crystal & symmetry & system & method & remark & result \\
\hline
double perovskite Ca₂CrSbO₆(010) surface & - & 8.3 Å thin film & DFT-HSE06 & - & largest atomic spin magnetic moment 1.822 μ_B \\
Mg4IrPtIn2 & P-6m2 & (11-20) surface, 6.9 Å film & DFT-PBEsol & - & workfunction 4.16 eV \\
NbCl2BrI & Immm & - & r2SCAN+rVV10 & - & theoretical largest energy gap near the Fermi level 1.239 eV; theoretical occupied-unoccupied gap 1.239 eV \\
CoPbO₆At(11-20) surface & P312 & 5.2 Å thin film & DFT-HSE06 & - & VBM depth below vacuum 6.49 eV \\
MnSnSb₂O₈ & Cmmm & neutral Mn-on-Sb antisite (Mn_Sb), pure-element reservoirs, 24-atom supercell & r2SCAN+rVV10 & not the ground state & defect formation energy -1.42 eV \\
NaAlSe2 & I-42d & (110) surface, 11.7 Å film & rev-vdW-DF2 & doubtful: it includes the strain energy of another functional's geometry & specific surface energy 0.52 J/m^2 \\
CaRuCuSi2 & - & (100) film, about 8 Å thick, with Sr for the outermost Ca & DFT-PBEsol & - & mean NN distance 2.459 Å; geometric thickness (center to center of the outermost atoms) 6.516 Å; nearest-neighbor distance between a substituted site and the rest of the film 3.184 Å \\
Ti₄VC₂N₃ & R3m & Sn atom occupying a Ti lattice site (Sn_Ti) (site 1 of 4), sublattice concentration 1/16 & HISS & - & near-Fermi-level density of states (DOS, window half-width ≈ 0.4 eV) 0.243 states/eV per atom \\
CsRbSr2Sb2 & P4mm & - & DFT-r2SCAN & - & theoretical E_gap 1.60 eV \\
ZrGe & Cmcm & (010) surface, 10.1 Å film & HSEsol+SOC & doubtful: it includes the strain energy of another functional's geometry & specific surface energy 1.69 J/m^2 \\
Ta₂RuRhGaAl & Amm2 & - & BEEF-vdW & - & near-Fermi-level density of states (DOS, window half-width ≈ 0.4 eV) 0.485 states/eV per atom \\
Pt₂AgB & P2₁/m & - & DFT-PBEsol & doubtful: it relaxed to a cell whose proportions differ from the given one's by over 8% & min. optical phonon freq. at Γ (imag. as negative) 60.58 cm^-1 \\
CaRhSb₂(100) surface & P4/nmm & 6.5 Å thin film & PET-OMAD-S (machine-learned potential) & - & specific surface energy 0.86 J/m^2 \\
Ti₂NbCN₂ & I4/mmm & neutral C interstitial (Cᵢ), pure-element reservoirs, 30-atom supercell & r2SCAN+rVV10 & - & defect formation energy 4.97 eV \\
Ca2Pd4SnGe3 & C222 & Zn substituting for Ge (4-fold site), 1 in 9 & DFT-PBEsol & - & near-Fermi-level density of states (DOS, window half-width ≈ 0.4 eV) 0.480 states/eV per atom \\
UCdO₄ & Cmmm & neutral U-site vacancy (V_U), 24-atom host supercell & DFT-PBEsol & - & mean outward NN displacement Δr around the defect 0.379 Å; largest displacement magnitude among host-lattice atoms 0.450 Å \\
Ba₄SrAu(010) surface & P2₁/m & 4.2 Å thin film & BLYP+D3(BJ) & doubtful: it includes the strain energy of another functional's geometry & specific surface energy 0.64 J/m^2 \\
ScCo₂NiC & P4/mmm & neutral Co-on-Sc antisite (Co_Sc), 30-atom host supercell & SOGGA & - & near-Fermi-level density of states (DOS, window half-width ≈ 0.4 eV) 0.806 states/eV per atom; spin polarization near EF -20.86 %; total spin magnetic moment of the cell 3.349 μ_B; largest atomic spin magnetic moment 2.053 μ_B \\
HfTi₅N₆ & P4/mmm & neutral Hf-on-Ti antisite (Hf_Ti) (site 2 of 3), pure-element reservoirs, 48-atom supercell & DFT-r2SCAN & doubtful & defect formation energy 0.28 eV \\
YVO4 & I41/amd & Ir substituting for V, 16.7% Ir & DFT-r2SCAN & - & theoretical occupied-unoccupied gap 0.824 eV \\
Ta2NbAsP2 & Amm2 & (010) surface, 10.0 Å film & DFT-PBEsol & - & specific surface energy 2.85 J/m^2 \\
Ca₄Cu & P-1 & - & r2SCAN+SOC & - & near-Fermi-level density of states (DOS, window half-width ≈ 0.4 eV) 0.897 states/eV per atom \\
Ba2InTe4 & P21/m & - & AM05 & - & theoretical E_gap 0.00 eV \\
Zr₃Se₂ & I4/mmm & - & r2SCAN+SOC & doubtful: it includes the strain energy of another functional's geometry & formation enthalpy -1.22 eV per atom \\